{"compound": "Li2CaSn", "space_group": "Fm-3m", "method": "HSE06", "total magnetic moment per atom [μB/atom]": 0.00}